First-principles data

When In7Te (space group Fm-3m, #225) is calculated with r2SCAN meta-GGA, the cell parameter a is 9.617 Å.